Simulation summary

When A15 Ta₃Au is calculated with LDA, the electronic DOS in a window of about ±0.2 eV centered on the Fermi energy is 1.492 states/eV per atom.